[r2SCAN meta-GGA] aluminium nitride, Ni in an interstitial position (Niᵢ), q = +1, 1 unpaired spin: smallest eigenvalue of the on-site force-constant matrix of Ni = 7.9 eV/Å², intermediate principal value of the onsite force-constant tensor Φ_ii of the nickel atom = 16.0 eV/Å², on-site force constant of Ni along the stiffest direction = 18.7 eV/Å²